Q: What does HSE06 hybrid DFT give for CdHgSSe [P3m1]?
A: The calculated bandgap is 0.8 eV.